Compound, Case, Theory, Remark, Result
SiHF2 adspecies on the Si termination of Mo5Si3(110), -, rev-vdW-DF2, -, "net Bader charge of the adsorbate -0.31 e; ΔWF on adsorption, 1.01 nm² per adsorbate 0.41 eV; highest-frequency harmonic mode of the adsorbate 1591 cm^-1"
AlH(CH3)2 adsorbed on an aluminum-terminated Al3Ta(110) slab precovered with 5.7 iodine atoms per nm², A = 1.4 nm², rev-vdW-DF2, an adsorbed state may be short-lived, "net Bader charge of the adsorbate -0.06 e; work function change upon adsorption, ΔΦ -0.09 eV; highest-frequency harmonic mode of the adsorbate 3019 cm^-1"
BH3 coadsorbed with acac on Ir(111) (acac preadsorbed at 1.9 nm⁻²), "1.61 nm² cell, acac: acetylacetonate", rev-vdW-DF2, -, "net Bader charge of the adsorbate -0.03 e; work function change upon adsorption, ΔΦ -0.07 eV; highest-frequency harmonic mode of the adsorbate 1836 cm^-1"
HCO adsorbate on Mo(110) precovered with ethylcyclopentadienyl at an areal density of 2.3 nm⁻², A = 1.75 nm², rev-vdW-DF2, -, "net Bader charge of the adsorbate -1.20 e; work function change upon adsorption, ΔΦ 0.07 eV; highest-frequency harmonic mode of the adsorbate 2856 cm^-1"
ClF3 on 1 ML Cl-capped Si(111) (one Cl atop each top Si), "adsorbed as the whole molecule, 0.87 per square nanometre", r2SCAN+rVV10, "at best metastable, as a reacted form is lower in r2SCAN+rVV10", net Bader charge of the adsorbate -0.04 e; vacuum level shift upon adsorption 0.26 eV
NiCl2 adsorbed at 13.4 Si nm⁻² precoverage on the Ni-terminated δ-Ni2Si(100) surface (axes b<a<c), A = 1.05 nm², rev-vdW-DF2, the surface itself rearranges; it may split as it lands, "net Bader charge of the adsorbate -1.47 e; work function change upon adsorption, ΔΦ 0.11 eV; highest-frequency harmonic mode of the adsorbate 293 cm^-1"
SiH3CH3 on Si-terminated MnP-type RhSi(011) (cell axes b < a < c) pre-covered with 12.6 Si/nm², A = 1.58 nm², rev-vdW-DF2, the search may have missed a lower arrangement of the layer, "net Bader charge of the adsorbate -0.03 e; work function change upon adsorption, ΔΦ -0.03 eV; highest-frequency harmonic mode of the adsorbate 3018 cm^-1"
SiHI2 on Co/Si-terminated CoSi(100) + 3.2 Me-amd/nm² precoverage, "1.56 nm² cell, Me-amd: N,N'-dimethylacetamidinate", rev-vdW-DF2, the layer has a lower arrangement that the search missed, "net Bader charge of the adsorbate -0.39 e; work function change upon adsorption, ΔΦ 0.90 eV; highest-frequency harmonic mode of the adsorbate 2104 cm^-1"
adsorbed H atom on the Al-terminated RuAl(100) surface precovered with 16.7 O atoms/nm², A = 1.07 nm², rev-vdW-DF2, the surface itself rearranges; the layer rearranges into a lower form than its reference; the layer has a lower arrangement that the search missed, "net Bader charge of the adsorbate -0.32 e; work function change upon adsorption, ΔΦ -0.25 eV; highest-frequency harmonic mode of the adsorbate 1314 cm^-1"
atomic I adsorbate on Si-terminated tetragonal WSi2(112) with a preadsorbed CO density of 9.6 per nm², A = 1.24 nm², rev-vdW-DF2, the surface itself rearranges; the layer rearranges into a lower form than its reference; the layer has a lower arrangement that the search missed; the search may have missed a lower arrangement of the layer; may include a further rebuilding of the surface; the layer is metastable, "net Bader charge of the adsorbate -0.41 e; work function change upon adsorption, ΔΦ -0.05 eV; highest-frequency harmonic mode of the adsorbate 141 cm^-1"
MoF6 on bare wurtzite-structured ZnO(10-10), "adsorbed as the whole molecule, 0.75 per square nanometre", r2SCAN+rVV10, "at best metastable, as a reacted form is lower in r2SCAN+rVV10; a bond of the surface opens", net Bader charge of the adsorbate -0.63 e; vacuum level shift upon adsorption 0.67 eV
BH2 adsorbed on Rh(211) with an B precoverage of 10.3 nm⁻², A = 1.07 nm², rev-vdW-DF2, -, "net Bader charge of the adsorbate 0.02 e; work function change upon adsorption, ΔΦ -0.01 eV; highest-frequency harmonic mode of the adsorbate 2503 cm^-1"
single Cl atom on CoAl(110) (Al/Co termination) with 5.5 preadsorbed C2H5 per nm², A = 0.91 nm², rev-vdW-DF2, "the layer rearranges into a higher form than its reference, and a lower one may exist; the search may have missed a lower arrangement of the layer", "net Bader charge of the adsorbate -0.67 e; work function change upon adsorption, ΔΦ 0.39 eV; highest-frequency harmonic mode of the adsorbate 226 cm^-1"
ZrCp(NMe2)3 adsorbed on bare bixbyite Y2O3(111), "adsorbed as the whole molecule, 0.52 per square nanometre", r2SCAN+rVV10, -, net Bader charge of the adsorbate -0.19 e; vacuum level shift upon adsorption -0.15 eV
Ru(chd)(CO)3 adsorbed on Ru(10-15) precovered with 1.2 chd per nm², "1.69 nm² cell, chd: 1,3-cyclohexadiene", rev-vdW-DF2, an adsorbed state may be short-lived, "net Bader charge of the adsorbate -1.17 e; work function change upon adsorption, ΔΦ -0.11 eV; highest-frequency harmonic mode of the adsorbate 3065 cm^-1"
O3 on α-cristobalite SiO2 (101) with 4.9 Si-H groups per square nanometre, "adsorbed as the whole molecule, 0.61 per square nanometre", r2SCAN+rVV10, "at best metastable, as a reacted form is lower in r2SCAN+rVV10", net Bader charge of the adsorbate -0.02 e; vacuum level shift upon adsorption -0.10 eV
H2 adsorbed on Al-terminated Al3Ti(110) precovered with 21.4 H per nm², 1.4 nm² cell, rev-vdW-DF2, -, "net Bader charge of the adsorbate -0.01 e; work function change upon adsorption, ΔΦ 0.00 eV; highest-frequency harmonic mode of the adsorbate 4258 cm^-1"
CF2 on the clean TiO2-terminated tetragonal SrTiO3(001) surface, "adsorbed as the whole molecule, 0.83 per square nanometre", r2SCAN+rVV10, "the real surface's reconstruction is left out; at best metastable, as a reacted form is lower in r2SCAN+rVV10", net Bader charge of the adsorbate 0.05 e; vacuum level shift upon adsorption 0.55 eV
"octafluorocyclobutane adsorbed on chlorinated monoclinic HfO2(-111), with 2.3 terminal Cl and 6.9 bridging Cl per nm²", "adsorbed as the whole molecule, 0.76 per square nanometre", r2SCAN+rVV10, -, net Bader charge of the adsorbate -0.03 e; vacuum level shift upon adsorption -0.07 eV
EtOH adsorbed on a free monolayer of MoSe2, "adsorbed as the whole molecule, 0.66 per square nanometre", r2SCAN+rVV10, -, net Bader charge of the adsorbate -0.01 e; vacuum level shift upon adsorption -0.07 eV
Cu(CH3N(CH3)CH2C(CH3)O) adsorbed on Al/Cu-terminated θ-CuAl2(101), -, rev-vdW-DF2, -, "net Bader charge of the adsorbate -2.07 e; ΔWF on adsorption, 1.41 nm² per adsorbate -0.76 eV; highest-frequency harmonic mode of the adsorbate 3039 cm^-1"
"WF6/a-Si3N4 (4.3 F nm⁻², 4.3 NH nm⁻²)", "adsorbed as the whole molecule, 0.86 per square nanometre", r2SCAN+rVV10, "one small patch, and a learned potential made the glass; the surface is metastable, as it has a lower form; at best metastable, as a reacted form is lower in r2SCAN+rVV10", net Bader charge of the adsorbate -0.26 e; vacuum level shift upon adsorption 1.08 eV
"GaMe3 adsorbed on 4H-SiC(000-1), with one H on each top C atom", "coverage 1.02 per nm², intact", r2SCAN+rVV10, -, net Bader charge of the adsorbate -0.01 e; vacuum level shift upon adsorption 0.02 eV
Al(CH3)2Cl adsorbed on Al-terminated γ-TiAl(110) precovered with 4.4 N(CH3)2 per nm², A = 1.37 nm², rev-vdW-DF2, -, "net Bader charge of the adsorbate -0.02 e; work function change upon adsorption, ΔΦ 0.22 eV; highest-frequency harmonic mode of the adsorbate 3018 cm^-1"
"HfCp(NMe2)3 adsorbed on bare TiN(111), ending in Ti", "adsorbed as the whole molecule, 0.68 per square nanometre", r2SCAN+rVV10, "partly dissociated, with a bond stretched by over 18%; may include a change of the slab's magnetic state; the slab's magnetism is unchecked; the slab's magnetism is probably much exaggerated; at best metastable, as a reacted form is lower in r2SCAN+rVV10", net Bader charge of the adsorbate -2.94 e; adsorption-induced work function change -1.41 eV; absolute Hirshfeld spin moment of the adsorbate 0.41 Bohr magnetons
CHCCHCHC adspecies on the Al termination of Ni2Al3(10-11), -, rev-vdW-DF2, -, "net Bader charge of the adsorbate -4.60 e; ΔWF on adsorption, 1.21 nm² per adsorbate 0.03 eV; highest-frequency harmonic mode of the adsorbate 3008 cm^-1"
"Al(CH3)2 adsorbed on (110)-oriented, Al/Rh-terminated RhAl after prior adsorption of 8.9 C atoms per nm²", A = 1.01 nm², rev-vdW-DF2, the surface itself rearranges; the layer rearranges into a lower form than its reference; the layer has a lower arrangement that the search missed; may include a further rebuilding of the surface; the layer is metastable, "net Bader charge of the adsorbate 0.69 e; work function change upon adsorption, ΔΦ -0.31 eV; highest-frequency harmonic mode of the adsorbate 3029 cm^-1"
"AsH3 on OH/H-terminated Ge(100)-(2×1), one of each per dimer, with the OH groups all on one side of the dimer row", "adsorbed as the whole molecule, 0.78 per square nanometre", r2SCAN+rVV10, -, net Bader charge of the adsorbate 0.02 e; vacuum level shift upon adsorption -0.01 eV
adsorbed NiCl2 on the silicon-terminated (111) surface of NiSi2 already bearing 5.2 CH3 per square nanometer, A = 1.15 nm², rev-vdW-DF2, an adsorbed state may be short-lived; it may split as it lands, "net Bader charge of the adsorbate -1.11 e; work function change upon adsorption, ΔΦ 0.55 eV; highest-frequency harmonic mode of the adsorbate 287 cm^-1"
CH3CH2CHC surface species on tetragonal MoSi2(110) with Mo and Si in the outermost layer, -, rev-vdW-DF2, -, "net Bader charge of the adsorbate -1.63 e; ΔWF on adsorption, 1.25 nm² per adsorbate -0.16 eV; highest-frequency harmonic mode of the adsorbate 3007 cm^-1"
Ti(CH3)2Cp2 adsorbed on Si-terminated C54-TiSi2(111) precovered with 2.8 (Cp) per nm², 1.82 nm² cell, rev-vdW-DF2, -, "net Bader charge of the adsorbate -0.05 e; work function change upon adsorption, ΔΦ -0.26 eV; highest-frequency harmonic mode of the adsorbate 3160 cm^-1"
CH2NCH_ads on platinum (111), -, rev-vdW-DF2, -, "net Bader charge of the adsorbate -0.02 e; ΔWF on adsorption, 1.29 nm² per adsorbate -0.93 eV; highest-frequency harmonic mode of the adsorbate 3144 cm^-1"